Task: estimate the v2-sregTM result for the (11-20) surface of BaAgF6 (space group R-3m) (3.8 Å film).
Answer: DOS near E_F (about ±0.2 eV) 0.309 states/eV per atom

Task: estimate the r²SCAN+rVV10 result for the (11-20) trigonal C2HfIn2V3 surface (space group P3m1) (slab thickness = 4.6 Å).
Answer: DOS near E_F (about ±0.2 eV) 0.362 states/eV per atom

Q: What does HISS give for a (001) film of ZrTa8Nb2 (about 7 Å thick (on the ordered crystal's own axes), with V for the outermost Ta)?
A: The DOS near E_F (about ±0.2 eV) is 0.749 states/eV per atom.

Q: What does r²SCAN+rVV10 give for the (110) surface of V5W4Cr (space group P4/mmm) (8.5 Å film)?
A: The DOS near E_F (about ±0.2 eV) is 0.882 states/eV per atom.